Simulation summary

Q: What does DFT (r2SCAN) give for Mg5Ni2O8 [P-3m1]?
A: The volume per atom is 10.1 Å^3/atom.

Task: estimate the r2SCAN+U+rVV10 result for Fe2O3·2H2O [C2].
Answer: net spin moment 0.00 μB per atom

Q: What does DFT (r2SCAN) give for KOsO3 [R-3]?
A: The density is 6.21 g/cm3, the energy above the convex hull of competing phases is 74 meV per atom and the cohesive energy of the solid is 4.90 eV per atom.

Q: What does DFT (r2SCAN) give for Mo2Mn4Zn4GaAl2B2 [Cmmm]?
A: The shear modulus μ is 79 GPa and the Young's modulus E is 196 GPa.

Task: estimate the DFT (r2SCAN) result for SrP2Se6 [I4/mcm].
Answer: net spin moment 0.00 μB per atom

Task: estimate the DFT (r2SCAN) result for PbCuO2 [Imma].
Answer: formation energy from the elements -0.97 eV per atom

Task: estimate the r2SCAN+DMFT at 600 K result for VCrGaN [Pnma] (double counting: following, bands: r2scan, kelvin: 600).
Answer: magnetic-ion contribution to the states at the poorer edge of the DMFT gap (0 if there is no gap or a wide band sets it) 0.00 %

Task: estimate the r2SCAN+U result for Mn2V3O8 [P63].
Answer: calculated direct band gap 0.73 eV

Task: estimate the DFT (r2SCAN) result for Sr2ZnSiS5 [P2_1].
Answer: formation energy from the elements -1.52 eV per atom

Task: estimate the r2SCAN+rVV10 result for SbAsSe4 [P2_1/c].
Answer: volume per atom 26.9 Å^3/atom

Q: What does DFT (r2SCAN) give for Lu3CuO5 [Pnma]?
A: The net spin moment is 0.00 μB per atom.

Task: estimate the r2SCAN+U result for NaCu2ScF8 [C2/m].
Answer: incompressibility 55 GPa

Q: What does DFT (r2SCAN) give for BaCo2SnN2 [Pmmn]?
A: The maximum atomic magnetic moment μ_max is 1.52 μB, the μ_0M_s is 0.00 T, the spin polarization ratio at the Fermi energy (absolute value) is 0.00 % and the ferromagnetic stabilization energy relative to the lowest competing magnetic order is -108 meV per magnetic atom.

Task: estimate the r2SCAN+U result for Cu2NiTeO5 [P-1].
Answer: net spin moment 0.00 μB per atom

Task: estimate the DFT (r2SCAN) result for Ti6MnGe [P-4m2].
Answer: formation energy from the elements -0.23 eV per atom

Q: What does r2SCAN+rVV10 give for Cu2Fe2WS5 [P-1]?
A: The net spin moment is 0.00 μB per atom.